First-principles data

1. Cd3 La1 Mg2 in Amm2, orthorhombic: TM formation enthalpy -0.13 eV atom⁻¹
2. B8 Co2 Mn1 Ni4 Pt1 in Cm, monoclinic: MACE-MPA-0 (machine-learned potential) compression modulus 242 GPa
3. Ag1 Sc5 Se8 in F-43m, cubic: PET-OMat-S (machine-learned potential) average volume per atom 25.7 A^3/atom
4. Au3 In1 Sc2 in P-3m1, trigonal: PBEsol second-order elastic constant C33 173.4 GPa, second-order elastic constant C44 25.71 GPa, ν_VRH 0.373, polycrystalline longitudinal sound velocity 3.649 km/s, polycrystalline transverse sound velocity 1.641 km/s, ΘD (elastic) 207.1 K
5. MnNi5Zn6 in Immm, (001) surface, 11.3 Å film: PBEsol D(E) averaged from about 0.2 eV below to about 0.2 eV above EF 0.520 states/eV per atom, near-EF spin polarization -20.36 %, maximum site-projected spin moment 3.183 Bohr magnetons
6. Ca1 In4 Mg1 Ni2(010) in Amm2, orthorhombic, 6.3 Å film: PET-OMat-S (machine-learned potential) specific surface energy 0.83 J m⁻²
7. Ag2 Pt3 in P1, triclinic, Mg_Ag defect (site 3 of 4), 1 in 12: PBEsol substitution energy -2.05 eV
8. Hf3 N6 Sc2 Y1 in C2/m, monoclinic, Hf_Sc× defect, 36-atom cell, from the pure elements: PBEsol defect formation energy 0.55 eV